First-principles data

According to HSE06, LuLi<sub>3</sub>As<sub>2</sub> [P-3m1] has an elastic constant C13 of 21.47 GPa, an elastic constant C33 of 126.8 GPa, an elastic constant C44 of 51.48 GPa, a Poisson's ratio (Hill average) of 0.168, a longitudinal speed of sound in a polycrystal of 4.746 km/s and a transverse speed of sound in a polycrystal of 2.999 km/s.